At the r²SCAN+U level, LiCoPO4 (C2/c) shows a phonon cut-off frequency ν_max of 1155 cm⁻¹, a highest LO phonon frequency at Γ of 1155 cm⁻¹, a ⟨ω_ph⟩ of 466 cm⁻¹, a Debye temperature Θ_D based on the mean phonon frequency ⟨ω⟩ of 894 K, a max. phononic bandgap width of 259 cm⁻¹ and a zero-point energy of 86.7 meV atom⁻¹.
At the r²SCAN+rVV10 level, orthorhombic Ba6S4Te (Cmcm, orthorhombic) shows a phonon cut-off frequency ν_max of 219 cm⁻¹, a ⟨ω_ph⟩ of 118 cm⁻¹, a Debye temperature Θ_D based on the mean phonon frequency ⟨ω⟩ of 227 K, a max. phononic bandgap width of 48 cm⁻¹, a zero-point energy of 22.0 meV atom⁻¹ and a c_V(298 K) of 0.246 J g⁻¹ K⁻¹.
According to r²SCAN+rVV10, rhombohedral InSeTeY (R3m, rhombohedral) has a phonon cut-off frequency ν_max of 212 cm⁻¹, a highest LO phonon frequency at Γ of 211 cm⁻¹, a ⟨ω_ph⟩ of 101 cm⁻¹, a Debye temperature Θ_D based on the mean phonon frequency ⟨ω⟩ of 194 K, a max. phononic bandgap width of 10 cm⁻¹ and a zero-point energy of 18.8 meV atom⁻¹.
At the r²SCAN+rVV10 level, orthorhombic AgInSbSe4 (Imma, orthorhombic) shows a phonon cut-off frequency ν_max of 227 cm⁻¹, a ⟨ω_ph⟩ of 117 cm⁻¹, a Debye temperature Θ_D based on the mean phonon frequency ⟨ω⟩ of 225 K, a max. phononic bandgap width of 0 cm⁻¹, a zero-point energy of 21.8 meV atom⁻¹ and a c_V(298 K) of 0.256 J g⁻¹ K⁻¹.
According to r²SCAN+U, orthorhombic CrO8VY2 (F222, orthorhombic) has a phonon cut-off frequency ν_max of 954 cm⁻¹, a highest LO phonon frequency at Γ of 936 cm⁻¹, a ⟨ω_ph⟩ of 385 cm⁻¹, a Debye temperature Θ_D based on the mean phonon frequency ⟨ω⟩ of 739 K, a max. phononic bandgap width of 241 cm⁻¹ and a zero-point energy of 71.7 meV atom⁻¹.
According to r²SCAN+rVV10, Nb3Te2 (I4/mmm) has a phonon cut-off frequency ν_max of 270 cm⁻¹, a ⟨ω_ph⟩ of 150 cm⁻¹, a Debye temperature Θ_D based on the mean phonon frequency ⟨ω⟩ of 287 K, a max. phononic bandgap width of 26 cm⁻¹, a zero-point energy of 27.8 meV atom⁻¹ and a c_V(298 K) of 0.223 J g⁻¹ K⁻¹.
At the r²SCAN+U+rVV10 level, hexagonal cesium manganese iodide (CsMnI3) (P6_3/mmc, hexagonal) shows a phonon cut-off frequency ν_max of 183 cm⁻¹, a ⟨ω_ph⟩ of 75 cm⁻¹, a Debye temperature Θ_D based on the mean phonon frequency ⟨ω⟩ of 144 K, a max. phononic bandgap width of 0 cm⁻¹, a zero-point energy of 14.0 meV atom⁻¹ and a c_V(298 K) of 0.216 J g⁻¹ K⁻¹.
At the r2SCAN level, monoclinic O5Pb2Te (C2/c, monoclinic) shows a phonon cut-off frequency ν_max of 706 cm⁻¹, a highest LO phonon frequency at Γ of 706 cm⁻¹, a ⟨ω_ph⟩ of 299 cm⁻¹, a Debye temperature Θ_D based on the mean phonon frequency ⟨ω⟩ of 574 K, a max. phononic bandgap width of 36 cm⁻¹ and a zero-point energy of 55.6 meV atom⁻¹.